crystal  system  method  remark  equilibrium charge state (EF at the VBM of bixbyite-phase In₂O₃) [e]  energetically favoured charge state with the Fermi level at the CB edge of bixbyite-phase In₂O₃ [e]
an O vacancy with added H near the interface of amorphous Al2O3 on bixbyite In2O3(001)  1.2 Å into the amorphous Al2O3 from interface 1  TASK  one site in one model; shallow levels aren't counted; the passivant doesn't stay bonded at the defect; includes a wider rearrangement of the stack; its depth differs with its charge  3  1